First-principles data

Task: estimate the rev-vdW-DF2 result for WPH (P-6m2) (on the lattice of WPF).
Answer: density of states within about 0.2 eV of the Fermi level 0.620 states/eV per atom

Q: What does DFT-PBE give for orthorhombic Zr3Ta3Ga4 intermetallic (No. 38) (under biaxial strain of +1.6% in the (001) plane, other dimensions fixed)?
A: The density of states within about 0.2 eV of the Fermi level is 0.769 states/eV per atom, the energy relative to the unstrained cell is 9.163 meV/atom and the mean in-plane stress, positive in tension is 4.978 GPa.

Task: estimate the WC result for orthorhombic ZrAl2Sn intermetallic (No. 25) (uniaxial strain ∥ [100]: -2%).
Answer: density of states within about 0.2 eV of the Fermi level 0.403 states/eV per atom and mean Fermi velocity 4.899 10⁵ m/s

Task: estimate the DFT-PBEsol result for rhombohedral TaHfCSi (No. 160) (with the lattice vectors of HfWCSi).
Answer: density of states within about 0.2 eV of the Fermi level 0.702 states/eV per atom and mean Fermi velocity 3.576 10⁵ m/s

Q: What does WC give for fcc Pd?
A: The density of states within about 0.2 eV of the Fermi level is 2.146 states/eV per atom, the mean Fermi velocity is 2.956 10⁵ m/s, the shear modulus (Hill average) is 54.52 GPa, the Young's modulus (Hill average) is 150.1 GPa, the elastic constant C11 is 242.0 GPa and the elastic constant C12 is 182.7 GPa.
Experiment gives it a shear modulus of 46 GPa, a Young's modulus of 113 GPa (polycrystal, 291 K, cast, static or longitudinal vibrations), a C11 of 234 GPa and a C12 of 177.1 GPa (single crystal, 293 K, ultrasonic).

Task: estimate the DFT (LDA) result for MgCu2-type YNi2.
Answer: density of states within about 0.2 eV of the Fermi level 0.474 states/eV per atom, shear modulus (Hill average) 55.90 GPa, Young's modulus (Hill average) 148.7 GPa, elastic constant C11 202.2 GPa, elastic constant C12 117.5 GPa and elastic constant C44 67.34 GPa

Task: estimate the WC result for a 2D form of MoSeTe (remark: doubtful).
Answer: density of states within about 0.2 eV of the Fermi level 0.220 states/eV per atom

Task: estimate the DFT-PBE result for monoclinic lanthanum gallium aluminum antimonide (LaGaAl2Sb4) (No. 8).
Answer: density of states within about 0.2 eV of the Fermi level 0.098 states/eV per atom

Task: estimate the DFT-PBE result for a sheet of In2Te3.
Answer: density of states within about 0.2 eV of the Fermi level 0.376 states/eV per atom

Q: What does DFT (r2SCAN) give for TaNbCN (R3m)?
A: The density of states within about 0.2 eV of the Fermi level is 0.266 states/eV per atom and the mean Fermi velocity is 8.185 10⁵ m/s.

Q: What does DFT (r2SCAN) give for orthorhombic Ru3Ni intermetallic (No. 47)?
A: The density of states within about 0.2 eV of the Fermi level is 1.148 states/eV per atom and the mean Fermi velocity is 3.938 10⁵ m/s.

Q: What does DFT (r2SCAN) give for tetragonal RuCu2Al6 intermetallic (No. 139)?
A: The density of states within about 0.2 eV of the Fermi level is 0.378 states/eV per atom.

Q: What does DFT (LDA) give for hexagonal V2SbTe (No. 187) (with the lattice vectors of Cr2SbTe)?
A: The density of states within about 0.2 eV of the Fermi level is 1.194 states/eV per atom, the mean Fermi velocity is 1.762 10⁵ m/s, the spin polarisation near the Fermi level is 51.21 % and the largest spin moment on one atom is 1.360 μB.

Task: estimate the r2SCAN+rVV10 result for monoclinic tungsten arsenide (W2As3) (No. 12) (uniaxial strain ∥ [100]: +1.6%).
Answer: density of states within about 0.2 eV of the Fermi level 0.354 states/eV per atom

Q: What does WC give for rock-salt SiC (Fm-3m) (+3% biaxial strain in the (001) plane)?
A: The density of states within about 0.2 eV of the Fermi level is 0.152 states/eV per atom and the mean Fermi velocity is 5.347 10⁵ m/s.

Q: What does DFT-PBE give for tetragonal IrCo2Al intermetallic (No. 123)?
A: The density of states within about 0.2 eV of the Fermi level is 1.193 states/eV per atom, the mean Fermi velocity is 2.588 10⁵ m/s, the spin polarisation near the Fermi level is 4.95 % and the largest spin moment on one atom is 0.262 μB.

Task: estimate the DFT-PBE result for cubic manganese sulfide (MnS) (No. 225) (remark: not the ground state).
Answer: density of states within about 0.2 eV of the Fermi level 0.389 states/eV per atom, mean Fermi velocity 4.720 10⁵ m/s, spin polarisation near the Fermi level 23.96 %, shear modulus (Hill average) 36.99 GPa, Young's modulus (Hill average) 90.84 GPa and elastic constant C11 99.76 GPa
As measured, MnS (Fm-3m) has a C11 of 143 GPa (NaCl structure).

Q: What does WC give for cubic ordered Cs0.5K0.5 (No. 221) (under biaxial strain of -3% in the (001) plane)?
A: The density of states within about 0.2 eV of the Fermi level is 0.974 states/eV per atom, the mean Fermi velocity is 4.415 10⁵ m/s, the energy relative to the unstrained cell is -0.514 meV/atom and the mean in-plane stress, positive in tension is 0.002 GPa.

Q: What does r2SCAN+rVV10 give for monoclinic Ca6AuIn intermetallic (No. 12)?
A: The density of states within about 0.2 eV of the Fermi level is 0.941 states/eV per atom.

Task: estimate the DFT (r2SCAN) result for WAl2 (Cmmm).
Answer: density of states within about 0.2 eV of the Fermi level 0.579 states/eV per atom

Q: What does PBE+D3(BJ) give for YNbSe4 (P-6m2)?
A: The density of states within about 0.2 eV of the Fermi level is 1.140 states/eV per atom.

Q: What does WC give for rhombohedral mercury arsenide (Hg4As) (No. 166)?
A: The density of states within about 0.2 eV of the Fermi level is 0.472 states/eV per atom.

Task: estimate the r2SCAN+rVV10 result for trigonal MoTiSSe3 (No. 156).
Answer: density of states within about 0.2 eV of the Fermi level 0.141 states/eV per atom

Q: What does DFT (r2SCAN) give for cubic Zr3Cu intermetallic (No. 221) (uniaxial strain ∥ [111]: -0.5%)?
A: The density of states within about 0.2 eV of the Fermi level is 1.221 states/eV per atom, the mean Fermi velocity is 2.809 10⁵ m/s, the energy relative to the unstrained cell is 0.101 meV/atom and the uniaxial stress, positive in tension is -0.311 GPa.

Q: What does SCAN give for W2AuAl5 (P4/mmm) (at 10 GPa)?
A: The density of states within about 0.2 eV of the Fermi level is 0.156 states/eV per atom.

Q: What does DFT-PBE give for tetragonal europium zinc germanide (EuZn2Ge2) (No. 139) (remark: doubtful)?
A: The density of states within about 0.2 eV of the Fermi level is 0.533 states/eV per atom and the spin polarisation near the Fermi level is 32.50 %.

Q: What does PBE+D3(BJ) give for fcc Al?
A: The density of states within about 0.2 eV of the Fermi level is 0.388 states/eV per atom.

Task: estimate the DFT-PBE result for monoclinic copper platinum iron oxide (CuPt2FeO4) (No. 12).
Answer: density of states within about 0.2 eV of the Fermi level 0.644 states/eV per atom, spin polarisation near the Fermi level -18.22 % and largest spin moment on one atom 1.378 μB

Q: What does WC give for orthorhombic silver zinc silicide (Ag6ZnSi) (No. 25) (under biaxial strain of +2.25% in the (001) plane)?
A: The density of states within about 0.2 eV of the Fermi level is 0.244 states/eV per atom, the energy relative to the unstrained cell is 8.296 meV/atom and the mean in-plane stress, positive in tension is 3.343 GPa.

Task: estimate the PBEsol+D3(BJ) result for monoclinic Au3CuSn4 intermetallic (No. 12) (under biaxial strain of +2% in the (001) plane).
Answer: density of states within about 0.2 eV of the Fermi level 0.345 states/eV per atom

Task: estimate the DFT-PBE result for Pd2Au (Cmcm).
Answer: density of states within about 0.2 eV of the Fermi level 1.227 states/eV per atom

Q: What does rev-vdW-DF2 give for Pd2GeSi (P21) (-0.8% biaxial strain in the (001) plane)?
A: The density of states within about 0.2 eV of the Fermi level is 0.284 states/eV per atom.